Computed values

r²SCAN predicts that tetragonal tungsten silicide (W₉Si) [No. 123] has a volumetric mass density of 17.99 g/cm³, a ΔE vs. competing phases of 99 meV atom⁻¹, an atomisation energy per atom of 7.59 eV atom⁻¹ and a total DOS at the Fermi energy of 0.49 per eV per atom.